Simulation summary

According to r2SCAN+rVV10, Gd on In's site in zinc-blende InP (F-43m) has a distance between Gd and its nearest neighbor P in the 0 charge state of 2.68 angstrom and a Gd dopant offset from the lattice site at q = 0 of 0.16 angstrom. At the harmonic transition-state theory on r2SCAN+rVV10//rev-vdW-DF2 level, the reaction OH* → H* + O* on Sc/Si-terminated ScSi(010) (axes c < a < b) (remark: the same calculation in rev-vdW-DF2 missed its lab check on barriers; the program warned about an electronic state) shows a log10 of the forward rate coefficient in s⁻¹ at 200 °C of 0.8, a log10 of the forward rate coefficient in s⁻¹ at 300 °C of 3.0, a log10 of the forward rate coefficient in s⁻¹ at 400 °C of 4.5 and a log10 of the reverse rate constant in s⁻¹ at 300 °C, per site at unit coverages of 1.4. According to RPBE on r2SCAN geometries, substitutional W solute on the Ru site at a coherent (10-12) twin boundary in ruthenium (P6₃/mmc) (remark: not checked against measurements) has an E_seg at the tighter in-plane site of the fault, negative for binding of 0.010 eV and a segregation energy at the lowest-energy site near the fault (negative = bound) of -0.187 eV. According to PBEsol ΔSCF on r2SCAN+rVV10 geometries, a surface O atom (bonded to H and Ga, and to Ti of the adsorbate; 0.9 Å below the adsorbate-free surface's top heavy atom) beside the adsorbed product of the step O-H* + TiCl4 → O-TiCl3* + HCl on amorphous InGaZnO4 with 6.9 OH per nm² (coverage 0.86 per nm²) (remark: its lab check passed, but had no case like this; one small patch, and a learned potential made the glass; the surface is metastable, as it has a lower form; the product may have lower forms) has a BE(O 1s) relative to E_vac of the surface prior to adsorption (single-line experimental calibration) of 536.89 eV and an oxygen 1s core-electron binding energy shift (ΔCEBE) from the same level in the substrate of 2.25 eV. At the rev-vdW-DF2 with spin-orbit coupling level, the ML HfSe₂/ML Ga₂Se₃ vdW heterostructure (Ga₂Se₃ in the polar α-In₂Se₃ phase) (commensurate 1×1 on 1×1 cell with the polar layer strained, its dipole moment away from HfSe₂, contact on its octahedrally coordinated side) (remark: not checked against measurements) shows a valence band offset (HfSe₂ VBM minus polar-layer VBM) of 0.464 eV, an EV − E_vac for HfSe₂ (E_vac taken beneath the polar layer) of -4.384 eV, a conduction band offset ΔEc (HfSe₂ minus polar layer) of -0.321 eV and an E_CBM(HfSe₂) − E_vac(below the polar layer) of -4.129 eV. At the PBE0-D3(BJ)//ωB97X-D3(BJ) level, the gas-phase reaction e + Mo(C₆H₆) → Mo⁺ + C₆H₆ + 2e (remark: not checked against measurements) shows a thermochemical threshold at 0 K of 8.13 eV. According to optB88-vdW//r2SCAN+rVV10, the reaction SiH4 → SiH3* + H* (opening one of the surface's Si-Ge bonds) on Si₀.₅Ge₀.₅(100)-(2×1) with the dangling bond of each dimer atom saturated by one H (1.22 nm² periodic slab model) (remark: not checked against measurements; one random arrangement of the alloy) has a ΔEr for forming the adsorbed products from the non-interacting reactants of -0.30 eV. According to hybrid DFT (HSE06), the (O_N–P_Si) defect complex in β-silicon nitride (charge +1, spin 1/2, on the N site with 3 Si at a mean 1.73 Å, about Cs symmetry, nucleus: Si with 4 N at 1.71 to 1.79 Å, 2.76 Å from the atom with the most spin, mean of 2 alike) (remark: this charge is never the stable one; the isotropic part lacks core polarization) has a ²⁹Si Fermi contact term of -5.08 MHz and an anisotropic HF interaction constant b for ²⁹Si (defined by A∥ = a + 2b) of -1.33 MHz.